formula & symmetry & case & functional & result & measured \\
\hline
rhombohedral Hf$_3$TiN$_4$ & R$\bar{3}$m, no. 166 & - & r²SCAN & electronic DOS in a window of about ±0.2 eV centered on the Fermi energy 0.307 states/eV per atom & - \\
cubic LaIn$_3$ & Pm$\bar{3}$m, no. 221 & - & WC & electronic DOS in a window of about ±0.2 eV centered on the Fermi energy 0.525 states/eV per atom & - \\
rock-salt vanadium mononitride & Fm$\bar{3}$m, no. 225 & - & PW91 & electronic DOS in a window of about ±0.2 eV centered on the Fermi energy 0.810 states/eV per atom; average Fermi velocity 4.441 10⁵ m/s & - \\
trigonal ZrTiVN$_3$ & P3m1, no. 156 & +1.6% uniaxial strain along [1-100] & PBEsol & electronic DOS in a window of about ±0.2 eV centered on the Fermi energy 0.506 states/eV per atom; total energy per atom referenced to zero strain 2.946 meV per atom; uniaxial tensile stress (negative in compression) 5.911 GPa & - \\
A15 Mo$_3$Sn & Pm$\bar{3}$n, no. 223 & - & r²SCAN & electronic DOS in a window of about ±0.2 eV centered on the Fermi energy 0.556 states/eV per atom & - \\
hexagonal PdFe$_5$ & P$\bar{6}$m2, no. 187 & on the lattice of PdNi5 & r²SCAN & electronic DOS in a window of about ±0.2 eV centered on the Fermi energy 0.970 states/eV per atom; spin polarization P close to the Fermi level -72.31 %; maximum site-projected spin moment 2.857 μB & - \\
Cu (copper) & - & - & PBEsol & electronic DOS in a window of about ±0.2 eV centered on the Fermi energy 0.296 states/eV per atom; average Fermi velocity 10.98 10⁵ m/s; T$_m$ 1433 K & melting point = 1084.6 °C (cubic) \\
LaPtSn & F-43m & on the lattice of ThPtSn & PBEsol & electronic DOS in a window of about ±0.2 eV centered on the Fermi energy 1.824 states/eV per atom; average Fermi velocity 1.792 10⁵ m/s & - \\
WS3 & Pm-3m & - & PBEsol & electronic DOS in a window of about ±0.2 eV centered on the Fermi energy 0.637 states/eV per atom; average Fermi velocity 5.376 10⁵ m/s & - \\
orthorhombic SbB$_3$N$_4$ & Pmm2, no. 25 & - & r2SCAN+D4 & electronic DOS in a window of about ±0.2 eV centered on the Fermi energy 0.209 states/eV per atom & - \\
monoclinic TiNbN$_2$ & C2/m, no. 12 & +1.5% uniaxial strain along [010] & WC & electronic DOS in a window of about ±0.2 eV centered on the Fermi energy 0.405 states/eV per atom & - \\
PdPtSi2 & Pmc21 & - & PW91 & electronic DOS in a window of about ±0.2 eV centered on the Fermi energy 0.255 states/eV per atom & - \\
orthorhombic TaZn$_2$ & Cmmm, no. 65 & -1.6% uniaxial strain along [001] & PW91 & electronic DOS in a window of about ±0.2 eV centered on the Fermi energy 0.291 states/eV per atom & - \\
NiAs-type MoN & P63/mmc & - & RPBE & electronic DOS in a window of about ±0.2 eV centered on the Fermi energy 0.495 states/eV per atom; average Fermi velocity 6.638 10⁵ m/s & - \\
orthorhombic Ca$_2$CuO$_3$ (dicalcium cuprate) & Immm, no. 71 & +3.6% shear strain between [001] and [100] & r²SCAN & electronic DOS in a window of about ±0.2 eV centered on the Fermi energy 0.115 states/eV per atom; total energy per atom referenced to zero strain 2.504 meV per atom; τ 1.779 GPa & - \\
TaAsCl & R3m & - & PBEsol & electronic DOS in a window of about ±0.2 eV centered on the Fermi energy 0.458 states/eV per atom & - \\